Calculated properties

Q: What does r2SCAN give for an N vacancy in the near-interface region of a SiO2/Si3N4 heterostructure (in the amorphous Si3N4, 0.7 Å away from interface 1) (remark: one site in one model; a metastable level in HSE06; the defect moves or rebonds away from this site; the same calculation in HSE06 missed its lab check)?
A: The (+1/0) charge transition level above the VBM of amorphous Si3N4 is 2.65 eV.